Calculated properties

additional boron atom in the amorphous Ni55W45 matrix, initially placed in the largest voids and relaxed, averaged over sites by RPBE on r²SCAN geometries (remark: not checked against measurements; a learned potential made the glass) → solution energy (against bulk B) -1.11 eV, solution energy at the easiest hop's saddle (against bulk B) 0.12 eV
cubic zirconium carbide (ZrC) (space group Fm-3m), interstitial Pd atom by optB86b-vdW on r²SCAN geometries (remark: not checked against measurements; it pushes an atom of C off its site) → solution energy (against bulk Pd) 5.91 eV
TiC (space group Fm-3m), Hf on Ti's site by optB86b-vdW on r²SCAN geometries (remark: not checked against measurements) → solution energy (against bulk Hf and bulk Ti) 0.30 eV
orthorhombic titanium monosilicide (TiSi) (space group Pnma), V_Si–P complex, P coordinated by 2 Si and 7 Ti, vacancy formation energy included, P from PH3 releasing H2, removed Si referenced to elemental Si by DFT-r2SCAN (remark: not checked against measurements) → solution energy (without zero-point energy) -0.48 eV, solution energy (with zero-point energy) -0.66 eV